formula; case; functional; remark; result
cluster of 4 Mn atoms on freestanding single-layer MoS2 with one S vacancy per 16 top-layer S sites; lowest-energy non-flat-lying structure; r2SCAN+rVV10; -; "shortest Mn-Mn internuclear distance in the cluster 2.39 Å; shortest bond length to surface S 2.27 Å; net Bader charge of the cluster 1.57 e; μ_spin(cluster), Hirshfeld 2.3 μB; adhesion energy relative to the free cluster frozen in its supported geometry (positive = bound) 6.03 eV"
a 2-atom Mn cluster on bare RuO2(110); lowest flat-lying form; DFT-PBEsol; the slab's magnetism may be an artefact; "shortest Mn-Mn internuclear distance in the cluster 3.01 Å; shortest bond length to surface O 1.85 Å; net Bader charge of the cluster 2.05 e; μ_spin(cluster), Hirshfeld 0.0 μB; adhesion energy relative to the free cluster frozen in its supported geometry (positive = bound) 7.41 eV"